DFT results

first intermediate in the wet etching of silicon nitride by H₂PO₄⁻(aq), modeled as Si-N bond breaking in the Si(NH₂)₃-NH₂ cluster, 3 further explicit waters, etchant at 1 mol/L, associative path; at this point: adduct by B3LYP-D4/C-PCM => Si-N distance (bond to the leaving group) 1.760 Å, Si-O distance (new bond) 1.762 Å, angle between the new bond and the bond to the leaving group 95 degrees
first TS on the Si-N cleavage pathway for HF₂⁻ attack on the silicon nitride model cluster Si(NH₂)F₂-N(SiH₃)₂ (solvent: water), 3 further explicit waters, etchant at 1 mol/L, associative path; at this point: Si-F forms by B3LYP-D4/C-PCM => Si-N distance (bond to the leaving group) 1.705 Å, magnitude of the imaginary frequency 64 cm-1, Si-F distance (forming bond) 2.511 Å, angle between the forming bond and the bond to the leaving group 80 degrees
first transition state in the aqueous cleavage of the Si-N bond of Si(NH2)2-NH in the ring Si(NH2)2NH(SiH2NH) (a cluster model of silicon nitride) by F⁻, 3 further explicit waters, etchant at 1 mol/L, associative path; at this point: Si-F forms by B3LYP-D4/C-PCM => Si-N distance (bond to the leaving group) 1.764 Å, magnitude of the imaginary frequency 108 cm-1, Si-F distance (forming bond) 2.486 Å, angle between the forming bond and the bond to the leaving group 167 degrees
first transition state in the aqueous cleavage of the Si-N bond of SiF-NH at a corner of the cage Si4(NH)6, whose other corners bear H (a cluster model of silicon nitride) by HF with H3O⁺, 3 further explicit waters, etchant at 1 mol/L, its parts already together, associative path; at this point: Si-F forms and 2 H transfers by B3LYP-D4/C-PCM => Si-N distance (bond to the leaving group) 1.855 Å, magnitude of the imaginary frequency 162 cm-1, Si-F distance (forming bond) 2.370 Å, angle between the forming bond and the bond to the leaving group 174 degrees
gaseous Si(NMe2)3(OMe), name: tris(dimethylamino)(methoxy)silane by ωB97X-D3(BJ) => Si-N distance (center to ligand) 1.716 Å, Si-O distance 1.653 Å, smallest N-Si-N angle 106 degrees, largest N-Si-N angle 115 degrees, smallest N-Si-O angle 103 degrees, largest N-Si-O angle 114 degrees
second intermediate in the aqueous cleavage of the Si-N bond of Si(NH2)2-NH in the ring Si(NH2)2NH(SiH2NH) (a cluster model of silicon nitride) by acid hydrolysis with H3O⁺, 3 further explicit waters, etchant at 1 mol/L, associative path; at this point: adduct by B3LYP-D4/C-PCM => Si-N distance (bond to the leaving group) 1.861 Å, Si-O distance (new bond) 1.712 Å, angle between the new bond and the bond to the leaving group 97 degrees
the third transition state in the aqueous cleavage of the Si-N bond of Si(OSiH3)2(NH2)-NHSiH3 (a cluster model of silicon oxynitride) by acid hydrolysis with H3O⁺, 3 further explicit waters, etchant at 1 mol/L, associative path; at this point: H transfer by B3LYP-D4/C-PCM => Si-N distance (bond to the leaving group) 1.802 Å, magnitude of the imaginary frequency 929 cm-1
fourth transition state in the aqueous cleavage of the Si-N bond of SiH2(NH2)-NHSiH3 (a cluster model of hydrogen-rich nitride or polysilazane) by water (helped by H3PO4), 3 further explicit waters, etchant at 1 mol/L, associative path; at this point: H transfer by B3LYP-D4/C-PCM => Si-N distance (bond to the leaving group) 1.978 Å, magnitude of the imaginary frequency 736 cm-1
first intermediate in the aqueous cleavage of the Si-N bond of Si(OH)2-NH in the ring Si(OH)2NH(SiH2NH)2 (a cluster model of silicon nitride) by F⁻, 3 further explicit waters, etchant at 1 mol/L, associative path; at this point: adduct by B3LYP-D4/C-PCM => Si-N distance (bond to the leaving group) 1.766 Å, Si-F distance (new bond) 1.854 Å, angle between the new bond and the bond to the leaving group 85 degrees
third transition state for Si–N bond cleavage by aqueous HF₂⁻ in the silicon nitride cluster model Si(NH₂)₂F-NHSiH₃, no further explicit waters, etchant at 1 mol/L, associative path; at this point: Si-N breaks by B3LYP-D4/C-PCM => Si-N distance (bond to the leaving group) 2.892 Å, magnitude of the imaginary frequency 90 cm-1
fifth intermediate in the aqueous cleavage of the Si-N bond of SiF3-NHSiH3 (a cluster model of silicon nitride) by water (helped by H2SO4), 3 further explicit waters, etchant at 1 mol/L, its parts already together, associative path; at this point: adduct by B3LYP-D4/C-PCM => Si-N distance (bond to the leaving group) 1.938 Å, Si-O distance (new bond) 1.650 Å, angle between the new bond and the bond to the leaving group 88 degrees
the first intermediate in the aqueous cleavage of the Si-N bond of Si(OH)3-NHSiH3 (a cluster model of silicon nitride) by NH3, 3 further explicit waters, etchant at 1 mol/L, associative path; at this point: adduct by B3LYP-D4/C-PCM => Si-N distance (bond to the leaving group) 1.742 Å